| crystal | system | theory | remark | ¹⁷O quadrupole coupling C_Q (eQV_zz/h) [MHz] |
|---|---|---|---|---|
| amorphous InGaZnO4 of low density (5.53 g/cm³) | O atom (bonded to 3 In and 1 Zn; 3.91 Å from the defect) at an O vacancy holding one H (charge +1; as H on metal; the missing O was bonded to 4 In; nearest metals In at 2.2 Å, In at 2.3 Å, In at 2.5 Å, In at 2.5 Å and Ga at 3.5 Å) | HSE06 on r²SCAN geometries | such values missed their lab check; a learned potential made the glass | -2.33 |